Simulation summary

trigonal Rh2Au3Zn4 (P-3m1, trigonal), Rh_{Au} (q = 0) center (next to 6 Rh and 8 Zn), calculated in a cell of 36 atoms by HSE06 → density of states within about 0.4 eV of the Fermi level 0.206 states/eV per atom
orthorhombic LaIrAl (Pnma, orthorhombic), V_{Al} (q = 0) center, calculated in a cell of 24 atoms by vdW-DF-cx → density of states within about 0.4 eV of the Fermi level 0.632 states/eV per atom
monoclinic ordered WS1.5Te0.5 (C2/m, monoclinic), free-standing 2D crystal, 4-layer slab by rVV10 → cleavage energy 0.51 J/m2
tetragonal SrCd2Ge2 (I4/mmm, tetragonal), (100) facet, 6.7 Å thick by HISS → calculated band gap 0.00 eV
tetragonal Ca2Pd2Bi (P4/mbm, tetragonal), (100) facet, 3.9 Å thick by r2SCAN+rVV10+SOC → calculated band gap 0.00 eV
chalcopyrite ZnSnAs2, Ti_{Sn} center, 1/8 substitution by PBEsol → substitution energy -0.08 eV
Ta3TiV2C6 (P3m1), Ge substituting for C (site 2 of 6), 1 in 24 by PBEsol → substitution energy 3.95 eV
orthorhombic Ca4Al3Si (Pmm2, orthorhombic), As_{Si} center, 1/4 substitution by BEEF-vdW → density of states within about 0.4 eV of the Fermi level 0.578 states/eV per atom
monoclinic Ba2VPO7 (Cm, monoclinic), v_{O} (q = 0) center (site 1 of 5), calculated in a cell of 33 atoms by r2SCAN+rVV10 → net spin moment of the cell 2 μB, largest spin moment on one atom 1.189 μB
monoclinic Cu8In3Sn (Cm, monoclinic), V_{In} (q = 0) center (next to 12 Cu and 4 In), supercell size: 36 atoms, reference: pure elements by MACE-MPA-0 (machine-learned potential) → formation energy 0.48 eV
monoclinic CrPd3Au (C2/c, monoclinic), (001) facet, 4.5 Å thick by PBEsol (remark: not the ground state) → net magnetic moment 0.74 μB/atom
orthorhombic YB (Cmcm, orthorhombic), (100) facet, 8.8 Å thick by HSE06 → density of states within about 0.2 eV of the Fermi level 0.504 states/eV per atom
monoclinic AgTl3Te2 (P21/c, monoclinic), Te_{Tl} (q = 0) center (8-fold site), supercell size: 24 atoms, reference: pure elements by r2SCAN → formation energy 1.32 eV
In2TeSe (P63mc), sheet, 1 layer by vdW-DF2 → cleavage energy 0.22 J/m2
CaLa2Cu4Si4 (Immm), neutral Cu vacancy (4-fold site), 33-atom cell by r2SCAN+SOC → density of states within about 0.4 eV of the Fermi level 0.440 states/eV per atom
Ti6In2N (P-3m1), neutral O interstitial, 27-atom cell by SOGGA → density of states within about 0.4 eV of the Fermi level 1.066 states/eV per atom
rhombohedral K2Na2HgAs2 (R-3m, rhombohedral), (11-20) facet, 10.6 Å thick by r2SCAN+D3(BJ)-ATM → electron affinity 2.30 eV
orthorhombic In2VO5 (Cmcm, orthorhombic) by MVS → density of states within about 0.4 eV of the Fermi level 0.308 states/eV per atom, spin polarisation near the Fermi level 99.90 %, largest spin moment on one atom 0.986 μB
triclinic In2AlGa3As4Sb2 (P1, triclinic) by PBEsol (remark: doubtful: it relaxed to a cell whose proportions differ from the given one's by over 8%) → bulk modulus 58 GPa
AuSb (Fm-3m), (110) surface, 6.0 Å film by PET-MAD-S 1.6 (machine-learned potential) → surface energy 0.51 J/m2
cubic YScIrZn (F-43m, cubic), (110) facet, 9.5 Å thick by optB88-vdW (remark: doubtful: it includes the strain energy of another functional's geometry) → surface energy 1.44 J/m2
GaAl5P6 (R3), Pb substituting for Al (site 2 of 3), 1 in 20 by r2SCAN → lattice constant a 6.730 Å, lattice constant c 19.15 Å, mean distance from the doped site to its 4 nearest neighbours 2.670 Å, change in volume per atom 1.704 %
In8P3Sb5 (Cm) by PET-MAD-S 1.6+D3(BJ) (machine-learned potential) → volume 30.7 Å³/atom
CaYPt4In2 (P-6m2), (11-20) surface, 9.1 Å film by PBEsol → surface energy 1.25 J/m2